Computed values

clean (110) facet of W, HfCl4 adsorbed on a full inhibitor layer of C6H6 (bound by C6H6 → C6H5* + ½ H2; 2.7 per nm²), less one molecule per cell,, surface cell area 1.48 nm² by r²SCAN+rVV10 (remark: not checked against measurements) → adsorption energy of the intact molecule, negative when bound -2.81 eV
methylated a-SiO₂ slab modeling SiOCH, bearing 2.8 Si-CH₃ groups and 1.4 OH groups per nm², hexamethyldisilazane adsorbed, surface cell area 1.45 nm² by ωB97M-V//r²SCAN+rVV10 (remark: not checked against measurements; one patch of a glass that a learned potential made; the slab may have a lower form) → adsorption energy of the intact molecule, negative when bound -1.00 eV
TiN(111), with a full layer of O in the places of the next N, and H on one O in three, carrying the product of O-H* + RuO4 → O* and (RuO4·H)*, H2 adsorbed, surface cell area 0.93 nm² by rev-vdW-DF2//r²SCAN+rVV10 (remark: not checked against measurements; a structure isn't fully relaxed; includes a rearrangement of the surface; the adsorbed molecule has a nearly broken bond; the reference surface relaxed to a lower form) → adsorption energy of the intact molecule, negative when bound -0.98 eV
amorphous Al2O3 with 7.2 OH per nm², GaCl3 adsorbed on a full inhibitor layer of (dimethylamino)trimethylsilane (bound by SiMe3(NMe2) + H* → SiC3H9* + C2H7N; 2.7 per nm²), less one molecule per cell,, 1.11 nm² cell by r²SCAN+rVV10 (remark: not checked against measurements; one patch of a glass that a learned potential made; the slab has a lower form) → adsorption energy of the intact molecule, negative when bound -2.19 eV
clean (110) facet of Mo, MoO2Cl2 adsorbed on a full inhibitor layer of methanesulfonic acid (bound by MeSO3H → CH3SO3* + ½ H2; 5.9 per nm²), surface cell area 1.54 nm² by optB88-vdW//r²SCAN+rVV10 (remark: not checked against measurements) → adsorption energy of the intact molecule, negative when bound -0.96 eV
Cu(100), with half a layer of Cl in fourfold hollows (c(2×2)), butanethiol adsorbed, surface cell area 1.01 nm² by r²SCAN+rVV10 (remark: not checked against measurements) → adsorption energy of the intact molecule, negative when bound -0.43 eV
amorphous Si₃N₄ with 4.3 NH₂ and 4.3 NH per 100 Å² of surface, bis(acetylacetonato)dioxomolybdenum adsorbed on a full inhibitor layer of acetic acid (bound by AcOH + NH2* → C2H3O2* + NH3; 4.3 per nm²), surface cell area 1.16 nm² by r²SCAN+rVV10 (remark: not checked against measurements; one patch of a glass that a learned potential made; the slab has a lower form) → adsorption energy of the intact molecule, negative when bound -1.04 eV
amorphous HfO2 with 6.7 OH per nm², MoO2Cl2 adsorbed on a full inhibitor layer of acetylacetone (enol) (bound by Hacac + OH* → C5H7O2* + H2O; 3.3 per nm²), less one molecule per cell,, 1.19 nm² cell by ωB97M-V//r²SCAN+rVV10 (remark: not checked against measurements; includes a rearrangement of the surface; one patch of a glass that a learned potential made) → adsorption energy of the intact molecule, negative when bound -1.33 eV